Calculated properties

Within ωB97M-V//ωB97X-D3(BJ), gaseous SnMe2(NC4H8) (name: dimethyl(pyrrolidino)tin) (remark: not checked against measurements) is found to have an adiabatic IE of 5.91 eV. Within ωB97M-V/C-PCM//B3LYP-D4, the aqueous cleavage of the Si-O bond of Si(OH)2F-OSi(OH)3 (a cluster model of SiO2) by water (helped by NH4⁺) (3 additional explicit H₂O, etchant at 1 mol L⁻¹, associative reaction path) (remark: this method missed its lab check; in ωB97M-V/SMD it lies below a neighboring minimum, so is no barrier from that side) is found to have a ΔG(TS4) vs. separated reactants (Si–O cleavage, 25 °C) of 53.6 kJ mol⁻¹. Within r2SCAN, tetragonal (P42/nmc) HfO$_{2}$:La with La at a cation-site fraction of 12.5% and compensating V_O at an O-site fraction of 3.12% (no applied stress, one SQS realization with cell contents Hf$_{28}$La$_{4}$O$_{62}$) (remark: the same calculation in r2SCAN+rVV10 missed its lab check; the tetragonal cell is distorted, and is tetragonal only on average; nearer to cubic than to tetragonal) is found to have an energy relative to the polar orthorhombic Pca2_1 phase of -9.6 meV per formula unit. Within PBEsol ΔSCF on r2SCAN+rVV10 geometries, a Cl atom (in BCl2; bonded to B; one of 2 alike) of reacted BCl3 (split into CH3BCl2 (with CH3 from the slab, with no bond to the surface) and Cl (on Si)) on α-cristobalite SiO2(101) with 2.4 OSiMe3 and 2.4 OH per nm² (coverage 0.61 per nm²) (remark: its lab check passed, but had no case like this; one of several forms of this termination; other products may be lower) is found to have a Cl 2p3/2 core-level binding energy (CLBE, from the surface's pre-adsorption vacuum level, aligned to one measured peak) of 205.05 eV. Within HSE06, interstitial Ni in 4H-SiC (P63mc) (4H polytype, charge +2, spin 1, about C3v symmetry, nucleus: Si with 4 C at 1.87 to 1.91 Å, 3.97 Å from the atom with the most spin, mean of 3 alike) (remark: the isotropic part lacks core polarization) is found to have an isotropic part of the ²⁹Si hyperfine tensor of -13.6 MHz and a ²⁹Si dipolar hyperfine coupling T (A∥ = a$_{iso}$ + 2T) of -2.82 MHz. Within r2SCAN+rVV10, a t-HfO$_{2}$ (100) slab in vacuum (P42/nmc, 8 cation layers) (lattice allowed to relax in the film plane, areas evaluated as cut, nothing adsorbed, axes of the 3.6 × 3.6 × 5.2 Å cell) (remark: not checked against measurements; the film left that phase as it relaxed, and what it became depends on the search) is found to have a mean metal–ligand bond distance ⟨d⟩ in metal layer 1 numbered from the surface and averaged over the two faces of 2.100 Å, a mean metal–ligand bond distance ⟨d⟩ in metal layer 2 numbered from the surface and averaged over the two faces of 2.129 Å, a mean metal–ligand bond distance ⟨d⟩ in metal layer 3 numbered from the surface and averaged over the two faces of 2.114 Å and a mean metal–ligand bond distance ⟨d⟩ in metal layer 4 numbered from the surface and averaged over the two faces of 2.118 Å. An In atom (with a share of the trapped electrons; neighbours O at 2.11, 2.22, 2.22, 2.37 and 2.39 Å; nearest metal Ga at 2.77 Å; 1.86 Å from the defect) at an O vacancy holding one H (charge -1; as H on metal; the missing O was bonded to 1 In and 2 Ga; nearest metals Ga at 1.4 Å, In at 1.9 Å, Ga at 2.1 Å, In at 3.4 Å and Ga at 3.5 Å) in amorphous multicomponent oxide with In, Ga and Zn cations in a mole ratio of 1:4:1 was studied in HSE06 on r2SCAN geometries (remark: such values missed their lab check, which had only other elements; a learned potential made the glass; metals trap two of the electrons, and in HSE06 such forms are almost never as stable as charge +1), where its ¹¹⁵In C_Q equals -284 MHz and its quadrupole asymmetry parameter η equals 0.74. Within PBEsol on r2SCAN+rVV10 geometries, the W(110)/HfO$_{2}$(100)/W(110) heterostructure in short circuit with HfO$_{2}$ in the P42/nmc phase (8 cation planes thick, clamped to the polar phase's lattice, pseudocubic indices, fourfold axis in the plane along the polar phase's long axis, bcc W strained to fit the film, abrupt single-domain model) (remark: not checked against measurements) is found to have an OOP electric field magnitude in the film of 0.1 MV/cm. the asymmetric 38.8° grain boundary (-8 -11 10)/(16 -5 -2) (Σ95) in bcc Mo was studied in r2SCAN + Landauer transport (remark: this method missed its lab check), where its resistance-area product equals 0.914 fΩ m², its mean reflection coefficient for electrons arriving from the ($\bar{8}$ $\bar{1}$1 10) grain equals 52.2 %, its mean reflection coefficient for electrons arriving from the (16 $\bar{5}$ $\bar{2}$) grain equals 53.1 % and its G/A (Landauer) equals 0.5762 ×10¹⁵ S/m². Within CCSD(T)//ωB97X-D3(BJ), Cl-atom loss on electron ionization of gaseous MoFCl (products: MoF⁺ + Cl + 2 e⁻) (remark: not checked against measurements) is found to have a 0 K thermochemical limit for the reaction of 12.06 eV. a free-standing (001) film of 8 cation layers cut from polar orthorhombic (Pca21) ZrO2 (polar axis c, in-plane lattice relaxed, with areas as cut, bare, faces named by its polarization as cut) was studied in PBEsol on r2SCAN+rVV10 geometries (remark: not checked against measurements), where its E$_{rel}$ of the parent crystal (reference: bulk monoclinic P21/c) equals 52.3 meV per cation. the gas-phase dissociation Ge(allyl)Me3 → Ge(allyl)Me2 + CH3 was studied in PBE0-D3(BJ)//ωB97X-D3(BJ) (remark: not checked against measurements), where its bond strength (BDE, 0 K) equals 3.31 eV.